Crystal & Symmetry & Case & Functional & Remark & Result \\
\hline
Ti$_2$N & P4$_2$/mnm & Cu diffusion by exchange with a vacancy, substitutional on the Ti site, paired with V_Ti & DFT-r2SCAN & - & magnetic moment of Cu at the transition state 0.0 Bohr magnetons; relaxation volume ΔV$_{rel}$ at the transition state -4.1 Å³; shortest Cu-N interatomic distance at the saddle point 2.03 Å \\
aqueous cleavage of the Si-B bond of Si(OH)3-BH3⁻ (a cluster model of boron-doped silicon) by HF & - & extra explicit H2O: 3, etchant: 1 mol/L, pathway: direct, no adduct & LC-ωPBE-D3(BJ)/SMD//B3LYP-D4 & this method missed its lab check & relative Gibbs energy of the pre-reactive complex (25 °C, separated reactants as zero) 15.1 kJ/mol; free energy of TS1 (H transfer) relative to isolated reactants at 25 °C 75.2 kJ/mol; ΔG(INT) vs. separated reactants (bond intact, 25 °C) 12.9 kJ/mol; Gibbs energy of the second transition state relative to the separated reactants (Si-F forms and Si-B breaks, 25 °C) 47.9 kJ/mol; relative Gibbs energy of the post-reaction complex (25 °C, separated reactants as zero) -95.9 kJ/mol \\
indium zinc oxide (amorphous, 1 In per 1 Zn) & - & O atom (bonded to 4 Zn; 1.81 Å from the defect) at an O vacancy holding two H (charge +2; as one H on metal and a hydroxyl; the missing O was bonded to 3 In and 1 Zn; nearest metals Zn at 1.9 Å, In at 2.2 Å, In at 2.2 Å, In at 2.7 Å and Zn at 3.3 Å) & DFT-r2SCAN & not checked against measurements; a learned potential made the glass; the structure isn't a minimum in HSE06; without the cell's charged background, about 0.2 eV higher per unit of positive charge; with the core hole its sign may differ & initial-state O 1s core-level binding energy shift relative to the O average in the defect-free film 0.33 eV; O 1s binding energy shift in the initial-state approximation, relative to the same atom without the defect 0.57 eV \\
cyclo-[CH(SiCl$_2$)CHCHCHCH] on Si-terminated Mo$_3$Si(110) & - & - & optB88-vdW//rev-vdW-DF2 & the same calculation in rev-vdW-DF2 missed its lab check & reaction energy of formation from gaseous HCl, SiH$_4$, CH$_4$ and H$_2$ 2.14 eV \\
amorphous InGaZnO4 of low density (4.75 g/cm³) & - & O atom (neighbours Ga at 1.91 Å (which has 4 O), In at 2.14 Å (5 O), Zn at 2.20 Å (3 O), In at 2.21 Å (4 O); 2.54 Å from the defect) at an O vacancy holding one H (charge +1; as H on metal; the missing O was bonded to 1 In, 1 Ga and 2 Zn; nearest metals Zn at 1.7 Å, Zn at 1.9 Å, Ga at 2.2 Å, In at 2.5 Å and Zn at 3.1 Å) & DFT-r2SCAN & not checked against measurements; a learned potential made the glass; without the cell's charged background, about 0.2 eV higher per unit of positive charge; with the core hole its sign may differ & initial-state O 1s core-level binding energy shift relative to the O average in the defect-free film 1.00 eV; O 1s binding energy shift in the initial-state approximation, relative to the same atom without the defect 0.43 eV \\
free-standing Hf$_{0.5}$Zr$_{0.5}$O$_2$ slab (parent phase: monoclinic P21/c, orientation: (111), cation layers: 8) & - & alternating Hf and Zr planes, in-plane lattice parameters relaxed, as-cut areas used, clean surfaces & r2SCAN+rVV10 & not checked against measurements & mean cation Bader charge Q$_B$ in cation layer 1 from the higher-vacuum-level side 2.63 e; mean cation Bader charge Q$_B$ in cation layer 2 from the higher-vacuum-level side 2.66 e; mean cation Bader charge Q$_B$ in cation layer 3 from the higher-vacuum-level side 2.66 e; mean cation Bader charge Q$_B$ in cation layer 4 from the higher-vacuum-level side 2.66 e; mean cation Bader charge Q$_B$ in cation layer 5 from the higher-vacuum-level side 2.66 e; mean cation Bader charge Q$_B$ in cation layer 6 from the higher-vacuum-level side 2.66 e \\
SiHOCH(CH$_2$N(CH$_3$)$_2$)(CH$_3$)* → SiH* + dmap* on the Ni/Si-terminated NiSi(111) surface & - & dmap: 1-dimethylamino-2-propoxide & r2SCAN+rVV10//rev-vdW-DF2 & not checked against measurements; the surface itself rearranges & ΔE$_r$ (each adsorbed species calculated separately) -1.07 eV \\
α-cristobalite SiO2(101) with 4.9 single silanols per nm² & - & reaction O-GaMe2* + O3 → O-GaMe(CH2-OOOH)* (oxidant's insertion; following O-H* + GaMe3 → O-GaMe2* + CH4; the grafted Ga is bonded to one O and one OH of the surface), 1.63 nm² cell & ωB97M-V//r2SCAN+rVV10 & not checked against measurements; an electron probably moves on adsorption; the surface has already gained unpaired spins & energy of adsorption before reaction, with negative values for bound states -0.21 eV \\
gas-phase dissociative ionization e⁻ + SnMeCl2 → SnMeCl⁺ + Cl + 2 e⁻ & - & - & B2GP-PLYP-D3(BJ)//ωB97X-D3(BJ) & not checked against measurements & minimum energy thermochemically required for the reaction at 0 K 10.96 eV \\
O-covered Mo(110) (0.50 ML, threefold sites, 2×1) & - & Si atom (bonded to 3 C and Cl) of intact adsorbed SiMe3Cl, adsorbate coverage of 0.89 per nm² & PBEsol ΔSCF on r2SCAN+rVV10 geometries & not checked against measurements; at best metastable, as a reacted form is lower & Si 2p3/2 core-level shift relative to Si bonded to 3 C and Cl in gas-phase SiMe3Cl (adsorbate-free surface's work function added) -0.46 eV \\
B-Nb$_2$O$_5$ & C2/c & Si substitutional on Nb & DFT-HSE06 & - & nearest-neighbor Si-O distance (charge state +3) 1.63 Å; magnitude of the Si displacement from its lattice site for defect charge +3 1.64 Å; nearest-neighbor Si-O distance (charge state -1) 1.73 Å; magnitude of the Si displacement from its lattice site for defect charge -1 0.20 Å \\
interstitial H in amorphous In-Ga-Zn oxide (In:Ga:Zn = 2:1:1) & - & 171-atom sample no. 4, Fermi level at the conduction band minimum, against ½H2 & HISS & a learned potential made the glass; not checked against measurements & formation energy of the energetically most favourable site, charge +1 -0.91 eV; most-stable-site formation energy (charge -1, only hydridic H counted at -1) 0.22 eV \\